DFT results

Q: What does DFT-PBE give for MoBaO2S (space group P4/mmm) (remark: doubtful: it includes the strain energy of another functional's geometry)?
A: The formation energy from the elements is -1.76 eV per atom.

Task: estimate the DFT-PBEsol result for Sr2PVO6 (space group P4/mmm).
Answer: formation energy from the elements -2.54 eV per atom

Q: What does DFT-PBE give for LiO4I (space group I41/a)?
A: The total (electronic + ionic) dielectric constant is 5.6.

Q: What does TASK give for ordered WS0.25Se1.75 (space group P3m1) (uniaxially strained by +3.6% along [1-100], zero transverse strain)?
A: The calculated smallest valence-to-conduction band gap at the same k-point is 0.955 eV.